Q: What does r2SCAN meta-GGA give for the point defect S_O (4-fold site) in La2ScPdO6 (C2/m) (1 in 18)?
A: The cell length a is 10.15 Å, the lattice parameter b is 5.685 Å, the c is 5.736 Å, the average distance from the dopant site to its 2 nearest neighbors is 2.368 Å and the relative change in mean atomic volume is 3.792 %.

Q: What does DFT (PBEsol) give for the point defect Rb_Ba in BaPtPdAl2 (Cmme) (1 in 6)?
A: The cell length a is 6.289 Å, the lattice parameter b is 6.315 Å, the c is 10.31 Å, the average distance from the dopant site to its 18 nearest neighbors is 3.459 Å and the relative change in mean atomic volume is -0.159 %.

Task: estimate the r2SCAN meta-GGA result for the point defect Pd_Pt (next to 10 Pt and 2 Ru) in RuPt8 (I4/mmm) (1 in 24).
Answer: cell length a 8.346 Å, c 3.895 Å, average distance from the dopant site to its 12 nearest neighbors 2.763 Å and relative change in mean atomic volume -0.133 %

Q: What does r2SCAN meta-GGA give for Ca2PtGe2 (C2/m)?
A: The cell length a is 10.68 Å, the lattice parameter b is 4.373 Å and the c is 10.53 Å.

Task: estimate the r2SCAN meta-GGA result for the point defect W_Zr in ZrNi2Si2 (I4/mmm) (1 in 5).
Answer: cell length a 3.683 Å, c 9.778 Å, average distance from the dopant site to its 16 nearest neighbors 2.940 Å and relative change in mean atomic volume -2.186 %

Task: estimate the r2SCAN meta-GGA result for LaPt6Sb (P4/mmm).
Answer: cell length a 4.159 Å, c 8.187 Å, theoretical density 16.79 g/cc, mean distance to the closest neighbouring atom 2.857 Å and mean bond length at the Pt site for 12-fold coordination 2.926 Å

Task: estimate the r2SCAN meta-GGA result for Se substituting for P in Pa3P4 (I-43d) (1 in 16).
Answer: cell length a 8.310 Å, average distance from the dopant site to its 9 nearest neighbors 3.004 Å and relative change in mean atomic volume 0.652 %

Q: What does DFT (PBEsol) give for TiMn12 (C2/m)?
A: The cell length a is 9.175 Å, the lattice parameter b is 8.023 Å and the c is 4.449 Å.

Task: estimate the r2SCAN meta-GGA result for the point defect Pb_Ta (site 2 of 5) in Ta11Nb (Cmmm) (9.09% Pb).
Answer: cell length a 4.735 Å, lattice parameter b 14.06 Å, c 6.668 Å, average distance from the dopant site to its 8 nearest neighbors 2.980 Å and relative change in mean atomic volume 2.512 %

Q: What does DFT (PBEsol) give for a sheet of AgSeO3?
A: The cell length a is 3.473 Å, the lattice parameter b is 5.410 Å and the separation of the outermost nuclei along the surface normal is 4.893 Å.

Task: estimate the r2SCAN meta-GGA result for the point defect Se_P in In3N2P (Cc) (1 in 6).
Answer: cell length a 11.25 Å, lattice parameter b 6.535 Å, c 7.088 Å, average distance from the dopant site to its 4 nearest neighbors 2.659 Å and relative change in mean atomic volume 1.217 %

Q: What does r2SCAN meta-GGA give for Cu substituting for Zn (site 3 of 4) in Zn4S3Se (R3m) (1 in 16)?
A: The cell length a is 3.842 Å, the c is 37.91 Å, the average distance from the dopant site to its 4 nearest neighbors is 2.312 Å and the relative change in mean atomic volume is -0.674 %.